{"formula": "model 3 of an O vacancy near the interface of SiO2 on polar 4H-SiC faces", "case": "0.6 Å into the amorphous SiO2 from interface 2, the C face, (000-1), of 4H-SiC against SiO2, total charge 0, reaction: Si-C + H2 → Si-H + H-C", "xc": "HSE06 + transition-state theory with a kT/h prefactor", "remark": "one path at one site in one model; may include a change elsewhere in the stack; not checked against measurements", "common logarithm of the forward rate coefficient in s⁻¹, with zero-point correction, at 125 °C": -23.1, "common logarithm of the forward rate coefficient in s⁻¹, with zero-point correction, at 400 °C": -8.2, "log10(k_reverse [s⁻¹]) at 125 °C, incl. ZPE": -15.3, "log10(k_reverse [s⁻¹]) at 400 °C, incl. ZPE": -3.6}
{"formula": "oxygen vacancy near the HfSiO4/Si(001) interface", "case": "7.1 Å into the amorphous HfSiO4 from interface 1, the upper (001) face of Si against HfSiO4, total charge 0, reaction: the O vacancy + H2 → 2 H on its cations", "xc": "r2SCAN+rVV10 + transition-state theory with a kT/h prefactor", "remark": "one path at one site in one model; not checked against measurements", "common logarithm of the forward rate coefficient in s⁻¹, with zero-point correction, at 125 °C": 5.1, "common logarithm of the forward rate coefficient in s⁻¹, with zero-point correction, at 400 °C": 8.5, "log10(k_reverse [s⁻¹]) at 125 °C, incl. ZPE": -0.7, "log10(k_reverse [s⁻¹]) at 400 °C, incl. ZPE": 5.1}